Computed values

La3Mn2O7 (I4/mmm) was studied in PBEsol+DMFT, where its calculated energy gap equals 0.00 eV.
IrCo2Cu2Al (Imm2) was studied in HSEsol, where its calculated energy gap equals 0.00 eV.